DFT results

PBE+U gives monoclinic Ge2O6Ti (C2) a mixing energy relative to GeO2 and TiO2 in the P3121 structure of -8.355 meV/atom.